Computed values

We ran PET-OMAD-S (machine-learned potential) on InNa3I3Cl3 [P1] (remark: doubtful: the cell and its end members may not have kept one structure) and found that its formation energy referenced to the R-3 phases of Na3InCl6 and Na3InI6 is 12.33 meV atom⁻¹.